Calculations on PbZn2Se2Te (P3m1) with DFT (r2SCAN) yield an atomic volume of 29.2 Å³/atom.
With hybrid DFT (HSE06), we obtain for Sr₃Ga₂As₄ (strontium gallium arsenide) (C2/c) an atomic volume of 27.1 Å³/atom.
Calculations on ZrTa3 (Fm-3m) with EAM (force field) yield an atomic volume of 19.1 Å³/atom.
Calculations on intermetallic MgZr₂Mo (P4/mmm) (under uniaxial strain of +2.25% in the [001] direction) with r²SCAN+rVV10 yield a theoretical energy band gap of 0.00 eV.
Calculations on ordered VSe₁.₇₅S₀.₂₅ (P3m1) (ferromagnetic order) with optB88-vdW yield a net spin moment of 0.31 μB per atom.
Calculations on NiAs-type magnesium sulfide with GW (G0W0 from PBE) yield a theoretical energy band gap of 4.94 eV.
With DFT (r2SCAN), we obtain for Sr2Ag2SeTeF2 (Cm) a directional harmonic mean hole mass ⟨1/mh*⟩⁻¹ of 0.587 mₑ and an energy relative to the P4mm ordering of 2.916 meV/atom.
With hybrid DFT (HSE06), we obtain for intermetallic ScW₅ (C2/m) an atomic volume of 16.4 Å³/atom.
Calculations on AuCo2Sn2 (Pmma) with DFT (r2SCAN) yield an a-axis lattice constant of 5.418 Å, a b-axis length of 4.191 Å, a cell length c of 7.247 Å, a density of 11.14 g cm⁻³ and a mean nearest-neighbor separation of 2.607 Å.
With DFT (r2SCAN), we obtain for Ni2Ag2In5Bi (P3m1) (+1.5% biaxial strain in the (0001) plane) an atomic volume of 21.4 Å³/atom.
With HSE06+D3(BJ), we obtain for V₃Te₄Se₂ (P3m1) an E_f of -0.53 eV atom⁻¹.
Calculations on AgNa2Cl3 (P-3m1) with PET-OMAD-S (machine-learned potential) (remark: without LO-TO splitting) yield a highest-frequency Γ mode without LO–TO splitting of 232 cm^-1.
Calculations on intermetallic Pd₂AlSn (P2₁/c) (under uniaxial strain of -0.8% in the [001] direction) with DFT (r2SCAN) yield a N(E) within ~0.4 eV of EF of 0.263 states/eV per atom, a strain energy of 0.368 meV/atom and a uniaxial stress σ (positive in tension) of -0.895 GPa.
With DFT-PBEsol, we obtain for ordered Rb₀.₅K₀.₅P₃ (P4/mcc) an atomic volume of 30.4 Å³/atom.
With PET-OMat-S (machine-learned potential), we obtain for Y4AuAl3 (Pmm2) (remark: without LO-TO splitting) a highest-frequency Γ mode without LO–TO splitting of 311 cm^-1.
With DFT (LDA), we obtain for KHCl₂ (I4/mcm) (remark: doubtful) a directional harmonic mean hole mass ⟨1/mh*⟩⁻¹ of 1.271 mₑ.